DFT results

At the PBEsol level, polar orthorhombic HfO2 (space group 29) with cation-site In at 6.25% and compensating O vacancies on 1.56% of the O sublattice (Hf30In2O63 SQS (one configuration), (111) film strained biaxially by +2%, collective polarization reversal, o-t-o path) (remark: not checked against measurements; the tetragonal structure is distorted) shows a switching barrier of 46.8 meV per formula unit, an energy of the reversed state relative to the start, with the dopants left in place of -6.1 meV per formula unit and a spontaneous polarization (half the charge switched along c) of 45.9 μC/cm².

According to PBEsol ΔSCF on r2SCAN+rVV10 geometries, a C atom (in C6H14N; bonded to 3 H and C; C-C 1.54 Å; one of 2 alike) of the adsorbed product of the step SiH3(NiPr2) → SiH3* + NiPr2* on clean AlN(10-10) (adsorption density 1.08 nm⁻²) (remark: not checked against measurements; the product may have lower forms) has a core-level C 1s binding-energy shift (relative to C bonded to 3 H and C in gaseous SiH3(NiPr2)) of -0.49 eV.

At the LAK on r2SCAN geometries level, the 28 Zn atoms in amorphous In-Ga-Zn oxide (In:Ga:Zn = 2:1:2) (defect-free, quenched sample 6) (remark: such values missed their lab check; a learned potential made the glass) shows a mean size of the quadrupole coupling C_Q of ⁶⁷Zn (over all) of 19.3 MHz, a mean size of the quadrupole coupling C_Q of ⁶⁷Zn (over the 23 bonded to 4 O) of 18.5 MHz and a mean size of the quadrupole coupling C_Q of ⁶⁷Zn (over the 5 bonded to 5 O) of 23.2 MHz.

At the LAK on r2SCAN geometries level, an O atom (bonded to 2 In and 1 Ga; 1.82 Å from the defect) at interstitial H (charge -1; as a hydroxyl; nearest metals Ga at 2.4 Å, Ga at 2.4 Å, Ga at 2.5 Å, In at 2.6 Å and Ga at 3.1 Å) in a-In-Ga-O (cation ratio In:Ga = 1:2) (remark: such values missed their lab check; a learned potential made the glass; metals trap two of the electrons, and in HSE06 such forms are almost never as stable as charge +1; includes a lasting rearrangement of the glass) shows a quadrupole coupling C_Q of ¹⁷O of 3.91 MHz.

At the r2SCAN on HSE06 geometries level, Os replacing Ge in rutile GeO2 in P4_2/mnm (charge 0, spin 1, about D2h symmetry, nucleus: O with 2 Ge at 1.88 Å and 1 Os at 1.95 Å, 1.95 Å from the atom with the most spin, mean of 2 alike) (remark: in a test radical the isotropic part was over 25% off the all-electron value) shows an isotropic ¹⁷O hyperfine coupling a of -4.02 MHz and an axial ¹⁷O hyperfine coupling b (A∥ = a + 2b) of -4.98 MHz.

At the rev-vdW-DF2 level, Ga adatom on free-standing monolayer 2H-WS2 (remark: depends on the cell's size; not checked against measurements) shows a formation energy when neutral (from solid Ga) of 1.58 eV.

At the harmonic transition-state theory on optB88-vdW//rev-vdW-DF2 level, the dissociation of adsorbed Al(CH3)2Cl into adsorbed Al(CH3)Cl and CH3 on the Al-terminated RuAl(100) surface precovered with 14.9 aluminum atoms per nm² (surface cell area 1.07 nm²) (remark: the same calculation in rev-vdW-DF2 missed its lab check on clean surfaces' barriers; the barrier may be too high, as the path starts above the reactants' lowest state; the layer is metastable; no saddle was found on the path; may be too fast, as any rise to the separated fragments isn't counted) shows a log10 of the forward rate constant in s⁻¹ (200 °C) of 9.3, a log10 of the forward rate constant in s⁻¹ (300 °C) of 10.0, a log10 of the forward rate constant in s⁻¹ (400 °C) of 10.5 and a log10 of the reaction probability per collision from the gas (300 °C) of 0.0.

At the r2SCAN on r2SCAN+rVV10 geometries level, a C atom (bonded to H, 2 C and La; one of 15 alike) of intact adsorbed LaCp3 on (0001)-oriented α-Al2O3 with its surface hydroxylated to 15.3 bridging OH per nm² (adsorption density 0.73 nm⁻²) shows a Bader charge of C (ground state) of -0.20 e and a range of the initial-state C 1s shifts over the like atoms (highest less lowest) of 0.15 eV.